First-principles data

The reaction [C5H7O2]* + MoO2Cl2 → Cl* + [C5H7O2]MoO2Cl* at a full inhibitor layer of acetylacetone (enol) (bound by Hacac → C5H7O2* + H*; 0.7 per nm²) on a-SiO2 slab with 4.1 surface OH per nm² (surface cell area 1.45 nm²) was studied in r²SCAN+rVV10 (remark: not checked against measurements; one patch of a glass that a learned potential made; the slab has a lower form), where its apparent activation energy relative to the separated reactants equals 0.49 eV, its ETS − EIS, with the adsorbed state as initial state (IS) equals 1.42 eV and its reaction energy with the products still adsorbed, referenced to the separated reactants equals 0.47 eV.
Within rev-vdW-DF2//r²SCAN+rVV10, the reaction [C5H14NSi]* + HfI4 → I* + [C5H14NSi]HfI3* at a full inhibitor layer of (dimethylamino)trimethylsilane (bound by SiMe3(NMe2) → SiC5H14N* + ½ H2; 2.0 per nm²) on pristine W(110) (surface cell area 1.48 nm²) (remark: not checked against measurements; the top may be a constrained point on the way into the layer) is found to have an apparent activation energy relative to the separated reactants of 0.78 eV and an ETS − EIS, with the adsorbed state as initial state (IS) of 1.19 eV.
Within ωB97M-V//r²SCAN+rVV10, the reaction N-H* + Si2Cl6 → N-SiCl3* + SiHCl3 on amorphous Si3N4 with surface densities of 4.3 NH2 and 4.3 NH per nm² (surface cell area 1.16 nm²) (remark: r2SCAN+rVV10 missed its lab check on barriers; a higher saddle may lie on the way; its edge-sharing tetrahedra may be unusually reactive; one patch of a glass that a learned potential made; the slab has a lower form) is found to have an apparent activation energy relative to the separated reactants of -0.56 eV.
The reaction Hf(MeCp)2Me(OMe) → Hf(MeCp)2(OMe)* + Me* (Hf(MeCp)2Me(OMe) = methoxo(methyl)bis(methylcyclopentadienyl)hafnium) at a full inhibitor layer of ethanol (bound by EtOH → C2H5O* + ½ H2; 5.7 per nm²) on pristine Ru(0001) (surface cell area 1.57 nm²) was studied in rev-vdW-DF2//r²SCAN+rVV10 (remark: not checked against measurements; an unconfirmed saddle; the inhibitors move aside, over an unknown barrier), where its apparent activation energy relative to the separated reactants equals 2.03 eV, its ETS − EIS, with the adsorbed state as initial state (IS) equals 2.56 eV and its inhibitor-induced shift in transition-state energy (inhibited minus uninhibited surface, each at its best site) equals 3.24 eV.
The reaction O-H* + MoO2Cl2 → O-MoO2Cl* + HCl at a full inhibitor layer of CF3C2H4SH (bound by CF3C2H4SH + OH* → C3H4SF3* + H2O; 2.7 per nm²) on a-Al2O3 slab with 7.2 surface OH per nm² (surface cell area 1.11 nm²) was studied in rev-vdW-DF2//r²SCAN+rVV10 (remark: not checked against measurements; an unconfirmed saddle; one patch of a glass that a learned potential made; the slab has a lower form), where its apparent activation energy relative to the separated reactants equals 0.18 eV and its ETS − EIS, with the adsorbed state as initial state (IS) equals 1.36 eV.